First-principles data

| formula | symmetry | case | method | remark | (+1/0) transition level above the bulk valence band maximum for the defect at the dislocation core [eV] | charge transition level ε(+1/0) in the bulk, relative to the VBM [eV] | charge transition level ε(0/-1) in the bulk, relative to the VBM [eV] | charge transition level ε(-1/-2) in the bulk, relative to the VBM [eV] |
|---|---|---|---|---|---|---|---|---|
| GaAs | F-43m | Au_Ga substitutional defect at a 30° Shockley partial with Ga core, Burgers vector 1/6⟨112⟩, line along ⟨110⟩, glide plane (111), core structure: glide set, with its core atoms paired along the line, one defect per 16.0 Å of line | r2SCAN | not checked against measurements | 0.29 | 0.02 | 0.27 | 0.57 |